amorphous HfO2 with 6.7 OH/nm², reaction O-H* + GaCl3 → O-GaCl2* + HCl at a full inhibitor layer of aniline (bound by aniline + OH* → C6H6N* + H2O; 4.2 per nm²), less one molecule per cell,, 1.19 nm² supercell, gas pressure 10 Pa by transition-state theory on ωB97M-V//r2SCAN+rVV10 (remark: not checked against measurements; one patch of a glass that a learned potential made; with estimated vibrations) -> log10 of the net rate per site in s⁻¹, ignoring competing reactions (150 °C) 4.3, log10 of the net rate per site in s⁻¹, ignoring competing reactions (250 °C) 4.2, log10 of the net rate per site in s⁻¹, ignoring competing reactions (350 °C) 4.1